DFT results

## AuScO$_{2}$ in R-3m
r²SCAN+rVV10 results
density: 8.33 g/cm³
energy above competing phases: 26 meV/atom
cohesive energy: 5.89 eV/atom

## Li$_{2}$SO$_{4}$ (lithium sulfate) in I-42d
GGA-PBE results
density: 2.38 g/cm³
energy above competing phases: 33 meV/atom
cohesive energy: 4.55 eV/atom
expt.: Li2SO4 (monoclinic, P21/c): density 2.22 g/cm³

## Na2O2 in Fddd
r2SCAN meta-GGA results
density: 2.83 g/cm³
cohesive energy: 3.04 eV/atom
expt.: Na2O2 (hexagonal, P-62m): density 2.6 g/cm³

## Ba$_{6}$N$_{3}$I$_{2}$Cl in P-3m1
r2SCAN meta-GGA results
density: 5.24 g/cm³
energy above competing phases: 1 meV/atom
cohesive energy: 3.91 eV/atom

## PbZr(BO$_{3}$)$_{2}$ in R-3
r2SCAN meta-GGA results
density: 5.57 g/cm³
energy above competing phases: 6 meV/atom
cohesive energy: 6.50 eV/atom

## Mn$_{2}$(CO$_{3}$)F$_{2}$ in C2
r2SCAN meta-GGA results
density: 3.24 g/cm³
energy above competing phases: 96 meV/atom
cohesive energy: 5.12 eV/atom

## MoO$_{3}$ (molybdenum trioxide) in Pm
r²SCAN+rVV10 results
density: 4.43 g/cm³
energy above competing phases: 47 meV/atom
cohesive energy: 5.68 eV/atom
expt.: MoO3 (rhombic, Pnma): density 4.7 g/cm³, cohesive energy 5.5367 eV per atom (0 K)

## C10S4Cl4 in P-1
r²SCAN+D4 results
density: 2.06 g/cm³
energy above competing phases: 189 meV/atom